Simulation summary

At the transition-state theory on optB88-vdW//r²SCAN+rVV10 (no better than guessing on published processes) level, the initial uptake of (cyclopentadienyl)tris(dimethylamido)hafnium with no inhibitor on bare Cu(111) versus amorphous Si2N2O with 1.7 NH2, 3.4 OH and 3.4 NH per nm² (precursor partial pressure 10 Pa) (remark: r2SCAN+rVV10 missed its lab check on sticking probabilities; first steps on ideal surfaces, not a film's selectivity; one patch of a glass that a learned potential made; the slab has a lower form; this approach missed its lab check on selectivity; uptake on Cu(111) may be too high) shows a log10 of the uptake rate ratio of Cu(111) to Si$_{2}$N$_{2}$O at 150 °C of -0.1, a log10 of the uptake rate ratio of Cu(111) to Si$_{2}$N$_{2}$O at 250 °C of -0.8 and a log10 of the uptake rate ratio of Cu(111) to Si$_{2}$N$_{2}$O at 350 °C of -1.6.